Calculated properties

With rev-vdW-DF2, we obtain for splitting of chemisorbed CH₂NH₂ into adsorbed CHNH₂ and a hydrogen adatom on Si-terminated TaSi₂(101̄2) (remark: not checked against measurements; the surface itself rearranges) a reaction energy with each species adsorbed separately of 0.36 eV.

Calculations on the reaction O-H* + Ru(EtCp)(dmpd) → O-Ru(EtCp)* + Hdmpd (Ru(EtCp)(dmpd) = (2,4-dimethylpentadienyl)(ethylcyclopentadienyl)ruthenium) at a full inhibitor layer of (dimethylamino)trimethylsilane (bound by SiMe3(NMe2) + H* → SiC3H9* + C2H7N; 2.8 per nm²) on amorphous SiO2 with 4.1 OH per nm² (1.45 nm² cell) with optB88-vdW//r²SCAN+rVV10 (remark: not checked against measurements; one patch of a glass that a learned potential made; the slab has a lower form) yield a ΔE_rxn (separated reactants → adsorbed products) of 1.24 eV and a ΔE, separated reactants → separated products of 1.26 eV.

Calculations on the reaction N-H* + MoO2Cl2 → N-MoO2Cl* + HCl at a full inhibitor layer of butyltrihydroxysilane (bound by Si(nBu)(OH)3 + NH2* → SiC4H11O3* + NH3; 3.4 per nm²), less one molecule per cell, on a-Si₃N₄ slab terminated by NH₂ (4.3 nm⁻²) and NH (4.3 nm⁻²) (1.16 nm² surface unit cell) with ωB97M-V//r²SCAN+rVV10 (remark: not checked against measurements; its edge-sharing tetrahedra may be unusually reactive; one patch of a glass that a learned potential made; the reference layer relaxed to a lower form; the separated products may be too high; the slab has a lower form) yield a ΔE, separated reactants → separated products of -0.01 eV.

Calculations on the etch step (*Si)GeCl3 + Cl2(g) → *SiCl + GeCl4(g) (Cl2 breaking the last Ge-Si back bond; once the site has reacted with 2 Cl2; Ge in place of the reacting Si atom) on (2×1)-reconstructed Si(100) carrying one Cl on every dimer atom (surface unit cell of 1.18 nm²) with r²SCAN+rVV10 (remark: not checked against measurements; includes the strain of a crowded layer) yield an E_rxn, isolated reactants to isolated products of -3.75 eV.

With optB88-vdW//r²SCAN+rVV10, we obtain for the reaction Ru(EtCp)(NC4H4) → C11H12NRu* + H* (by C-H scission; Ru(EtCp)(NC4H4) = (ethylcyclopentadienyl)(pyrrolyl)ruthenium) on a-MoO₃ surface (4.1 OH nm⁻²) representing the native oxide of molybdenum (1.46 nm² surface unit cell) (remark: not checked against measurements; one patch of a glass that a learned potential made) a ΔE_rxn (separated reactants → adsorbed products) of -0.90 eV.

With rev-vdW-DF2, we obtain for the elementary step CNH₂* → NH₂* + C* on C54-TiSi₂(131) with Si/Ti termination (indexed with a < b < c) (remark: not checked against measurements; the surface itself rearranges) a reaction energy with each species adsorbed separately of -0.16 eV.

With optB88-vdW//rev-vdW-DF2, we obtain for Mo(NO)* → Mo* + NO* on the Mo(321) surface (remark: this method puts whole depositions too far uphill; a ligand is bound by another atom than usual) a reaction energy with each species adsorbed separately of 0.24 eV.

Calculations on CHNH(ads) → CNH(ads) + H(ads) on IrAl(110) with mixed Al/Ir termination with RPBE//rev-vdW-DF2 (remark: not checked against measurements) yield a reaction energy with each species adsorbed separately of -0.45 eV.

Calculations on SiHOH(ads) → SiOH(ads) + H(ads) on tetragonal MoSi₂(110) (Mo/Si termination) with RPBE//rev-vdW-DF2 (remark: not checked against measurements) yield a reaction energy with each species adsorbed separately of 0.16 eV.

Calculations on the reaction Ru(cod)(CO)3* → Ru(CO)3* + cod* on Ru(0001) (cod: 1,5-cyclooctadiene) with optB88-vdW//rev-vdW-DF2 (remark: this method puts whole depositions too far uphill; a ligand is bound by another atom than usual) yield a reaction energy with each species adsorbed separately of -0.08 eV.

With RPBE//rev-vdW-DF2, we obtain for the reaction BC* → B* + C* on Al-terminated γ-TiAl(110) (remark: not checked against measurements) a reaction energy with each species adsorbed separately of 0.63 eV.

Calculations on the reaction HI* + O* → OH* + I* on Al-terminated θ-CuAl2(001) with optB88-vdW//rev-vdW-DF2 (remark: not checked against measurements) yield a reaction energy with each species adsorbed separately of -0.67 eV.

Calculations on the reaction Zr(NMe2)4 → C8H23N4Zr* + H* (by C-H scission; Zr(NMe2)4 = tetrakis(dimethylamido)zirconium) at a full inhibitor layer of acetic acid (bound by AcOH → C2H3O2* + ½ H2; 6.7 per nm²), less one molecule per cell, on bare Cu(111) (1.48 nm² cell) with optB88-vdW//r²SCAN+rVV10 (remark: not checked against measurements; the inhibitors move aside, over an unknown barrier) yield a ΔE_rxn (separated reactants → adsorbed products) of -1.28 eV.

Calculations on the reaction Hacac → acac* + H* (by O-H scission; Hacac = acetylacetone (enol)) on clean Co(0001) (0.84 nm² surface unit cell) with RPBE//r²SCAN+rVV10 (remark: not checked against measurements) yield a ΔE_rxn (separated reactants → adsorbed products) of 0.54 eV.

Calculations on the reaction Ru(EtCp)2 → C14H17Ru* + H* (by C-H scission, on the surface's metal atoms; Ru(EtCp)2 = bis(ethylcyclopentadienyl)ruthenium) at a full inhibitor layer of acetylacetone (enol) (bound by Hacac → C5H7O2* + ½ H2; 3.4 per nm²), less one molecule per cell, on clean TiN(100) (1.78 nm² surface unit cell) with r²SCAN+rVV10 (remark: not checked against measurements; a product has no bond to the surface, and might desorb) yield a ΔE_rxn (separated reactants → adsorbed products) of 0.90 eV.

With rev-vdW-DF2//r²SCAN+rVV10, we obtain for the etch step *TiCl2 + *Cl → TiCl3(g) (the Ti is an adatom, and takes Cl from the terrace) on Ti(0001) with 0.8 Cl per nm² on its terrace (1.19 nm² cell) (remark: not checked against measurements; its electronic state is in doubt; r2SCAN+rVV10's magnetism here may be an artefact) a ΔE_rxn with the product adsorbed in its lowest-energy form found of 0.34 eV.